First-principles data

According to r²SCAN+rVV10, NaNi2AlO6 (C2/m) has a ΔHf of -1.70 eV atom⁻¹.
According to r²SCAN, Ba3Rh2O7 (I4/mmm) has a ΔHf of -2.00 eV atom⁻¹.
According to r²SCANh, calcite-type chromium(III) borate has a ΔHf of -2.59 eV atom⁻¹.
At the LAK level, K2SiP2 (Ibam) shows a ΔHf of -0.63 eV atom⁻¹.
At the r²SCAN level, KFeCoP2 (I-4m2) shows a ΔHf of -0.53 eV atom⁻¹.
According to r²SCAN+U, TlPd2MoF6 (Fm-3m) has a ΔHf of -1.39 eV atom⁻¹.
At the PBE level, MgPtSi (Pnma) shows a ΔHf of -0.72 eV atom⁻¹.
At the HSEsol level, K2NiF4-type strontium orthostannate (I4/mmm) shows a ΔHf of -2.53 eV atom⁻¹.
At the r²SCAN level, Li3Cu2Ag4Al3 (I4/mmm) shows a ΔHf of -0.21 eV atom⁻¹.
According to HSEsol, lithium tetraselenophosphate (I-43m) has a ΔHf of -0.84 eV atom⁻¹.
According to HSEsol, CdSiN2 (I-42d) has a ΔHf of -0.71 eV atom⁻¹.
According to r²SCANh, NaLu3ZnO6 (R-3c) has a ΔHf of -3.04 eV atom⁻¹.
At the r²SCAN level, CsTi2Cl7 (P2_1/m) shows a ΔHf of -2.05 eV atom⁻¹.
At the r²SCAN+rVV10 level, KNaBr2 (R-3m) shows a ΔHf of -1.88 eV atom⁻¹.
According to PBE, rock-salt ZrB (Fm-3m) has a ΔHf of -0.39 eV atom⁻¹.
According to r²SCAN+rVV10, WICl (P-1) has a ΔHf of -0.56 eV atom⁻¹.